- BTaO4 (I41/amd), (1 1 0) facet, 13.2 Å slab: HSE06@PBE calculated lowest direct band-gap energy E_dir 5.345 eV